DFT results

| Crystal | Symmetry | Theory | Result | experiment |
|---|---|---|---|---|
| Ca2Fe2N3 | C2/m | r2SCAN | mass density 4.20 g/cm³; E_hull (compound itself excluded from the hull) 4 meV/atom; cohesive energy Ec 4.71 eV/atom | - |
| In2SbTe | R-3m, no. 166 | r2SCAN | mass density 6.85 g/cm³; E_hull (compound itself excluded from the hull) 115 meV/atom; cohesive energy Ec 2.65 eV/atom; DOS at the Fermi level 0.24 per eV per atom | - |
| LuGaAl2 | P4/mmm, no. 123 | r2SCAN | mass density 6.95 g/cm³; E_hull (compound itself excluded from the hull) 5 meV/atom; cohesive energy Ec 4.05 eV/atom; DOS at the Fermi level 0.32 per eV per atom | - |
| Mg2Pt2Al | I4/mmm | r2SCAN | mass density 9.69 g/cm³; E_hull (compound itself excluded from the hull) 115 meV/atom; cohesive energy Ec 4.49 eV/atom; DOS at the Fermi level 0.24 per eV per atom | - |
| TeSe | P1, no. 1 | r2SCAN+rVV10 | mass density 5.66 g/cm³; E_hull (compound itself excluded from the hull) 2 meV/atom; cohesive energy Ec 2.60 eV/atom | - |
| NiSbS | P213, no. 198 | r2SCAN+rVV10 | mass density 6.84 g/cm³; E_hull (compound itself excluded from the hull) -25 meV/atom; cohesive energy Ec 3.97 eV/atom; DOS at the Fermi level 0.40 per eV per atom | density = 6.85 g/cm³ (ullmannite) |
| Ba3Ga2TiO8 | Pc, no. 7 | r2SCAN | mass density 5.88 g/cm³; E_hull (compound itself excluded from the hull) 69 meV/atom; cohesive energy Ec 5.61 eV/atom | - |
| YRhSi2 | Cmcm, no. 63 | r2SCAN | mass density 5.83 g/cm³; E_hull (compound itself excluded from the hull) 30 meV/atom; cohesive energy Ec 5.71 eV/atom; DOS at the Fermi level 0.42 per eV per atom | - |
| NaLi2CaF5 | Pmm2, no. 25 | r2SCAN | mass density 2.73 g/cm³; cohesive energy Ec 4.59 eV/atom | - |
| chalcopyrite AgAlTe2 | - | r2SCAN | mass density 5.27 g/cm³; E_hull (compound itself excluded from the hull) -49 meV/atom; cohesive energy Ec 3.19 eV/atom | - |
| NdAuAs2 | I-4m2 | r2SCAN+rVV10 | mass density 8.80 g/cm³; E_hull (compound itself excluded from the hull) 113 meV/atom; DOS at the Fermi level 0.27 per eV per atom | - |
| ThRhPd2 | Cmcm | r2SCAN | mass density 12.66 g/cm³; E_hull (compound itself excluded from the hull) 34 meV/atom; cohesive energy Ec 5.79 eV/atom; DOS at the Fermi level 0.61 per eV per atom | - |
| Pb(OH)Br | P63mc, no. 186 | r2SCAN | mass density 6.23 g/cm³; E_hull (compound itself excluded from the hull) 48 meV/atom; cohesive energy Ec 3.46 eV/atom | Pb(OH)Br (rhombic (laurionite-type, bromolaurionite), Pnma): density = 6.721 g/cm³ (single crystal, 292 K, printed as specific gravity) |
| HgTaS2 | P-6m2, no. 187 | vdW-DF-cx | mass density 8.79 g/cm³; E_hull (compound itself excluded from the hull) 20 meV/atom; DOS at the Fermi level 0.61 per eV per atom | - |
| ThSnS | P4/nmm, no. 129 | r2SCAN | mass density 8.50 g/cm³; E_hull (compound itself excluded from the hull) -55 meV/atom; cohesive energy Ec 5.56 eV/atom; DOS at the Fermi level 0.34 per eV per atom | - |
| Rb2BiF5 | P4mm, no. 99 | r2SCAN | mass density 3.73 g/cm³; E_hull (compound itself excluded from the hull) 125 meV/atom; cohesive energy Ec 3.72 eV/atom | - |
| AgGaSiSe4 | I-4 | r2SCAN | mass density 4.95 g/cm³; E_hull (compound itself excluded from the hull) 41 meV/atom; cohesive energy Ec 3.42 eV/atom | AgGaSiSe4 (orthorhombic): density = 5.003 g/cm³ (180 K, calculated from X-ray cell) |
| Tl3AsTe3 | R3m, no. 160 | r2SCAN+rVV10 | mass density 7.58 g/cm³; E_hull (compound itself excluded from the hull) 20 meV/atom; cohesive energy Ec 2.74 eV/atom | - |
| MgIn3 | Pm-3m, no. 221 | r2SCAN | mass density 6.29 g/cm³; E_hull (compound itself excluded from the hull) 17 meV/atom; DOS at the Fermi level 0.32 per eV per atom | - |
| NaCa2SbTe4 | Cm, no. 8 | r2SCAN | mass density 4.74 g/cm³; E_hull (compound itself excluded from the hull) 29 meV/atom; cohesive energy Ec 3.31 eV/atom | - |
| In2MoS2 | R3m | r2SCAN+rVV10 | mass density 5.96 g/cm³; E_hull (compound itself excluded from the hull) 55 meV/atom; cohesive energy Ec 4.03 eV/atom; DOS at the Fermi level 0.27 per eV per atom | - |
| Ar2Hg | P-3m1, no. 164 | r2SCAN+D4 | mass density 4.40 g/cm³; E_hull (compound itself excluded from the hull) 83 meV/atom | - |
| LiNpO4 | R-3m, no. 166 | r2SCAN | mass density 7.61 g/cm³; cohesive energy Ec 5.43 eV/atom | - |
| KLi2SbS4 | I-42m, no. 121 | r2SCAN | mass density 2.62 g/cm³; E_hull (compound itself excluded from the hull) -9 meV/atom; cohesive energy Ec 3.33 eV/atom | - |